{"formula": "gaseous AuMe(N2)⁻", "case": "doublet, anion of: (dinitrogen)(methyl)gold", "xc": "ωB97X-D3(BJ)", "internuclear separation R(Au–C) [Å]": 2.065, "Au–N distance (center to ligand) [Å]": 2.110, "carbon–gold–nitrogen angle [°]": 178}
{"formula": "gaseous AuMe(PF3)", "xc": "PBE0-D3(BJ)", "Au-C bond distance, center to ligand [Å]": 2.046, "Au-P bond distance, center to ligand [Å]": 2.222, "intrinsic atomic orbital charge on the central Au [e]": 0.28, "QTAIM charge on the central Au [e]": 0.04}